Computed values

crystal, case, method, remark, result
"SiCl2N(CH3)2 on Ni-terminated δ-Ni2Si(100), axes b < a < c", -, rev-vdW-DF2, this method missed its lab check, "formation energy referenced to gas-phase CH4, NH3, SiH4, HCl and H2 -2.25 eV"
interstitial H near the a-Al2O3/a-SiO2 interface, "distance to interface 2 = 3.5 Å, in a-SiO2, CN(O) = 1 at q = +1, CN(Al) = 2 at q = -1, EF - E_VBM(a-Al2O3) = 0, μ referenced to H2 molecules", HSE06, one site in one model; not checked against measurements, defect formation energy in charge state 0 2.28 eV
Sc(C2H5)Br2 on the Al/Sc-terminated (111) surface of Al3Sc, -, optB88-vdW//rev-vdW-DF2, the same calculation in rev-vdW-DF2 missed its lab check, "energy of formation from Sc(s), HBr(g), CH4(g) and H2(g) -4.48 eV"
an O vacancy near the interface of SiO2 on 4H-SiC(1-100), "3.2 Å into the amorphous SiO2 from interface 2, at a site bonded to 2 Si, Fermi level at the VBM of 4H-SiC, against O2 molecules", r2SCAN, one site in one model; not converged with the cell's size; not checked against measurements, defect formation energy in charge state +2 7.06 eV
HCOO adsorbed on Ru(0001) with an O precoverage of 11.8 nm⁻², periodic surface cell of 1.02 square nanometres, optB88-vdW//rev-vdW-DF2, the same calculation in rev-vdW-DF2 missed its lab check on clean surfaces, "formation energy relative to H2O(g), CH4(g) and H2(g) 1.63 eV; change in E_ads with respect to the pristine surface (positive = less strongly bound) 1.09 eV"
Ti(N(CH3)2)Cl adsorbed on Al-terminated γ-TiAl(110), -, r²SCAN+rVV10//rev-vdW-DF2, the same calculation in rev-vdW-DF2 missed its lab check; the energy of spin polarization is rev-vdW-DF2's; the slab's lower magnetic state isn't used, "formation energy relative to Ti(s), CH4(g), NH3(g), HCl(g) and H2(g) -1.38 eV"
one added water molecule (whole or as two hydroxyls) in amorphous InGaZnO4 (cooled at 270 K/ps), "at a site beside a void where it rests at charge 0 as two hydroxyls, with O bonded to Zn at 2.00 Å, Zn at 2.06 Å, Ga at 2.11 Å, and O bonded to Zn at 2.06 Å, In at 2.11 Å, Fermi level at the conduction band minimum, against water vapour", r2SCAN, "a learned potential made the glass; not checked against measurements, and a related check on crystals missed; without dispersion; one site in one model", formation energy in charge state 0 -1.41 eV
O(ads) on Mo(110) predosed with Br to 5.3 atoms per nm², periodic surface cell of 1.12 square nanometres, RPBE//rev-vdW-DF2, the same calculation in rev-vdW-DF2 missed its lab check on clean surfaces, energy of formation from H2O(g) and H2(g) -0.94 eV; change in E_ads with respect to the pristine surface (positive = less strongly bound) 0.47 eV
CH3N* on tetragonal MoSi2(110) (Mo/Si termination), -, RPBE//rev-vdW-DF2, the same calculation in rev-vdW-DF2 missed its lab check, "formation energy relative to CH4(g), NH3(g) and H2(g) 0.69 eV"
substitutional N at the O site in a-InGaZnO with In:Ga:Zn = 1:4:1, "site: O, original coordination: 3 Ga (1.83, 1.92, 2.15 Å), Fermi level: CBM, reference states: ½N2 and ½O2", r2SCAN, "a learned potential made the glass; not checked against measurements, and a related check on crystals missed; one site in one model", formation energy in charge state -1 3.57 eV
W(CO)4 adsorbed on Si-terminated tetragonal WSi2(112), -, r²SCAN+rVV10//rev-vdW-DF2, the same calculation in rev-vdW-DF2 missed its lab check, "energy of formation from W(s), CH4(g), H2O(g) and H2(g) 7.08 eV"
NH surface species on a NiSi2(111) slab with silicon termination, -, RPBE//rev-vdW-DF2, the same calculation in rev-vdW-DF2 missed its lab check, energy of formation from NH3(g) and H2(g) 0.80 eV
"O-O dimer formed by self-trapped holes (peroxide, defect charge +2) in an amorphous oxide with cation ratio In:Ga:Zn = 10:1:1", "VBM-site average, EF = E_CBM, vs. defect-free film", r2SCAN, "a learned potential made the glass; not checked against measurements, and a related check on crystals missed", formation energy in charge state +2 2.05 eV
O vacancy near the interface of the (001) face of monoclinic HfO2 on amorphous SiO2, "6.2 Å into the amorphous SiO2 from interface 1, at a site bonded to 2 Si, Fermi level at the VBM of monoclinic HfO2, against O2 molecules", HISS, one site in one model; includes a wider rearrangement of the stack; not converged with the cell's size; not checked against measurements, defect formation energy in charge state +2 -3.42 eV
substitutional Cl at the O site in a-InGaZnO with In:Ga:Zn = 1:1:2, "fourfold oxygen site, bonds before substitution 1.94 and 2.00 Å to Zn, 2.12 Å to In and 2.14 Å to Ga, εF at the CBM, ½Cl2 and ½O2 as references", HSE06, a learned potential made the glass; not checked against measurements; one site in one model, formation energy in charge state +1 2.07 eV
F_O in amorphous Ga-Zn oxide (Ga:Zn = 1:5), "fourfold oxygen site, Zn–O bonds of 1.90, 1.95, 1.99 and 2.06 Å before substitution, εF at the CBM, ½F2 and ½O2 as references", HSE06 (relaxed in HSE06), a learned potential made the glass; not checked against measurements; one site in one model; includes a lasting rearrangement of the glass, formation energy in charge state -1 0.35 eV